Calculations on Ni2Pd5Cu (I4/mmm) with r2SCAN+SOC yield a MAE/V of 0.12 MJ/m³ and an E_MAE of 0.041 meV per magnetic atom.